First-principles data

HSE06 with spin–orbit coupling predicts that the junction between In0.25Ga0.75As0.75Sb0.25 and GaAs1−xSbx (x = 0.4375), strained to InP (001) has an electron barrier from the first layer into the second of 0.246 eV, a hole barrier from the first layer into the second of -0.0895 eV, a theoretical first layer's gap of 0.534 eV and a theoretical second layer's gap of 0.690 eV.